Computed values

crystal; symmetry; system; method; result
Tl₂MgSiS₄; I4̄2m, no. 121; -; GLLB-SC; hole mass (harmonic mean over directions) 0.818 m_e
Mg4RhCu; I422; +4.5% shear strain between [110] and [001]; DFT (r2SCAN); lowest optical phonon at the zone centre (negative if imaginary) 98.23 cm⁻¹
TiSi2C3; I-4m2; +0.75% uniaxial strain along [001]; r2SCAN0; calculated band gap 2.53 eV
ScNiCuZn; F-43m; -; DFT (PBEsol); volume 13.7 Å³/atom
Al₈P₅Sb₃; Pm, no. 6; ε_biax = +0.75% in the (010) plane; MACE-MPA-0+D3(BJ) (machine-learned potential); volume 23.2 Å³/atom
AlPdZrMg; F4̄3m, no. 216; -; hybrid DFT (HSE06); "density of states within about 0.2 eV of the Fermi level 0.368 states/eV per atom; mean Fermi velocity 6.284 10⁵ m/s"
NiFeMn₂; Pmm2, no. 25; -; DFT (r2SCAN); longest distance from Ni to its first shell of neighbours 2.503 Å
Hg₂Mg₃Te₅; R3m, no. 160; under 2 GPa pressure; hybrid DFT (HSE06); lowest optical phonon at the zone centre (negative if imaginary) 16.52 cm⁻¹